Within rev-vdW-DF2, stannic sulfide (SnS₂) (P2₁/c, no. 14) (biaxial ε∥ = -1%, (100) plane) is found to have a calculated smallest direct gap of 1.421 eV. Measurements on unstrained SnS2 (CdI2 type, P-3m1) find a smallest direct gap of 2.88 eV (single crystal, forbidden direct transitions, optical absorption).

Within DFT-PBEsol, Hg3Zn3SSe5 (P3m1) (+3.6% biaxial strain in the (0001) plane) is found to have an energy relative to the unstrained cell of 17.22 meV/atom and a mean in-plane stress, positive in tension of 3.130 GPa.

FeMnCsO₆ (P-31m, no. 162) was studied in DFT-PBEsol (remark: not the ground state; doubtful), where its volume equals 14.9 Å³/atom.

Within TASK, strontium metasilicate (SrSiO₃) (Pm-3m, no. 221) (biaxial ε∥ = -0.5%, (001) plane) (remark: doubtful) is found to have a hole mass (harmonic mean over directions) of 0.863 m_e.

Within DFT-PBEsol, Ni₂Pt₂Ru₃Mn₃ (P4mm, no. 99) (remark: not the ground state) is found to have a volume of 12.8 Å³/atom.

Within HSE06+D3(BJ), Zn₃Sn₂CuO₆ (P4mm, no. 99) (remark: doubtful: a missing or small moment may come from starting with too little spin, or none) is found to have a density of states within about 0.4 eV of the Fermi level of 0.172 states/eV per atom.

HgInGa4S8 (P-42m) was studied in PET-MAD-S 1.6 (machine-learned potential) (remark: doubtful: it relaxed to a cell whose proportions differ from the given one's by over 8%), where its shear modulus (Hill average) equals 21.39 GPa, its Young's modulus (Hill average) equals 55.14 GPa, its elastic constant C11 equals 65.51 GPa, its elastic constant C12 equals 42.83 GPa, its elastic constant C13 equals 28.37 GPa and its elastic constant C33 equals 63.84 GPa.

BeHg2SSe2 (Cmc21) was studied in DFT (r2SCAN) (remark: without LO-TO splitting), where its highest zone-center phonon equals 520 cm-1.